First-principles data

A surface Ta atom (bonded to 2 H and 10 Ta, and to S of the adsorbate; 0.1 Å above the adsorbate-free surface's top heavy atom) beside reacted H2S (split into S (on Ta) and 2 × H (on Ta)) on uncovered (110) face of tantalum (coverage 0.81 × 10¹⁴ cm⁻²) was studied in r2SCAN ΔSCF on r2SCAN+rVV10 geometries (remark: other products may be lower), where its Ta 4f7/2 core-level binding energy relative to EF (calibrated against one experimental peak) equals 22.34 eV, its Ta 4f7/2 CLS relative to the substrate component equals 0.77 eV, its initial-state contribution to the substrate-referenced tantalum 4f7/2 binding-energy shift equals 0.86 eV and its Ta 4f7/2 XPS shift due to final-state effects, measured from the substrate's own peak equals -0.09 eV.

A Ta atom (in C8H24N4Ta; bonded to 4 N, and to F of the surface) of reacted Ta(NMe2)5 (split into C8H24FN4Ta (with F from the slab, with no bond to the surface) and C2H6N (on Si)) on F/Si(100)-(2×1) (1 ML, one F per dimer atom) (coverage 0.85 × 10¹⁴ cm⁻²) was studied in HSE06 ΔSCF on r2SCAN+rVV10 geometries (remark: its lab check passed, but had no case like this; its calibration, in a metal, may not carry over; other products may be lower; less sure for a transition metal in a compound), where its Ta 4f7/2 binding energy (referenced to the vacuum level of the adsorbate-free surface, calibrated to one measured line) equals 30.30 eV.

A surface Ta atom (bonded to 5 N, and to N of the adsorbate; 0.5 Å below the adsorbate-free surface's top heavy atom; one of 2 alike) beside intact adsorbed Ta(NMe2)5 on clean, distorted cubic TaN(100) surface (coverage 0.65 × 10¹⁴ cm⁻²) was studied in PBEsol ΔSCF on r2SCAN+rVV10 geometries (remark: its lab check passed, but had no case like this; the thin slab distorts; the surface is metastable, as it has a lower form; partly dissociated, with a bond stretched by over 18%; the slab is probably too thin, so it may be 0.4 eV off; its calibration, in a metal, may not carry over), where its Ta 4f7/2 core-level binding energy relative to EF (calibrated against one experimental peak) equals 23.69 eV.

Within r2SCAN ΔSCF on r2SCAN+rVV10 geometries, a Ta atom (in C8H20N2OTa; bonded to 2 N and O, and to 2 O of the surface) of the adsorbed product of the step O-Ta(NtBu)(NEt2)2* + H2O → O-Ta(NtBu)(NEt2)(OH)* + HNEt2 (earlier: Ta(NtBu)(NEt2)3 binds at O-H and loses NEt2 as HNEt2) on hydroxylated monoclinic HfO₂(1̄11) surface (2.3 terminal OH/nm², 2.3 bridging OH/nm²) (coverage 0.76 × 10¹⁴ cm⁻²) (remark: its lab check passed, but had no case like this; its calibration, in a metal, may not carry over; the product may have lower forms; less sure for a transition metal in a compound) is found to have a Ta 4f7/2 binding energy (referenced to the vacuum level of the adsorbate-free surface, calibrated to one measured line) of 30.26 eV.